First-principles data

## WMoS2Se2 (space group Pm, monoclinic), -3% equibiaxial strain in (001)
SevenNet-l3i5+D3(BJ) (machine-learned potential) results
volume: 17.5 Å³ per atom

## Mn3FeGe4 (space group R3, rhombohedral)
DFT-PBE results
volume: 13.3 Å³ per atom

## AlB3N4 (space group Pmm2, orthorhombic)
PBE+D3(BJ) results
lattice constant a: 2.641 Å
lattice constant b: 6.326 Å
lattice constant c: 4.714 Å
density: 2.434 g/cm³
mean distance to the nearest neighbour: 1.501 Å

## Sr3PdCrO6 (space group C2/c, monoclinic)
PBE+U results
formation energy: -2.40 eV per atom

## Fe2CoNiB4 (space group Pm, monoclinic), +1.8% shear, axes [001] and [010]
DFT-PBEsol results
magnetic moment: 0.14 μB per atom

## GeSi5N8 (space group Pm), +0.8% biaxial strain in the (001) plane
DFT-PBEsol results
longest distance from Si to its first shell of neighbours: 1.766 Å
strain normal to the (001) plane: -0.605 %

## V6As5P (space group P-62m, hexagonal), under 3 GPa pressure
DFT-PBE results
density of states within about 0.4 eV of the Fermi level: 0.667 states/eV per atom

## HfN (space group Fm-3m, cubic), lattice fixed to that of TiN
DFT-PBEsol results
density of states at the Fermi level: 0.246 states/eV per atom
mean Fermi velocity: 12.93 10⁵ m/s

## HfZr3C3N (space group R3m, rhombohedral), +1.6% equibiaxial strain in (11-20)
DFT-PBEsol results
lattice constant a: 3.309 Å
lattice constant c: 32.55 Å
density: 8.205 g/cm³
mean distance to the nearest neighbour: 2.297 Å
shortest distance from N to its first shell of neighbours: 2.317 Å
longest distance from N to its first shell of neighbours: 2.393 Å

## ZrVS4 (space group P-6m2, hexagonal)
DFT-r2SCAN results
remark: doubtful
density of states within about 0.2 eV of the Fermi level: 0.170 states/eV per atom
spin polarisation near the Fermi level: 20.05 %

## Ti2CrMnO6 (space group P1)
DFT-r2SCAN results
largest spin moment on one atom: 4.460 μB

## Ag2In2GeS6 (space group Cc), +3.38% shear strain between [010] and [001]
DFT (LDA) results
electron effective mass: 0.16 electron masses

## Zr5SiN8 (space group R-3m, rhombohedral)
DFT-PBE results
remark: doubtful
hole mass (harmonic mean over directions): 0.608 m_e

## SrPbZrTiO6 (space group F-43m, cubic)
DFT-PBE results
remark: doubtful
electron effective mass: 0.69 electron masses

## CrNbO4 (space group I-4m2, tetragonal), +3% equibiaxial strain in (001)
DFT-r2SCAN results
remark: doubtful
energy relative to the unstrained cell: 26.04 meV/atom

## BaSrIrO4 (space group I4mm)
MACE-MPA-0 (machine-learned potential) results
remark: without LO-TO splitting
highest zone-center phonon: 555 cm⁻¹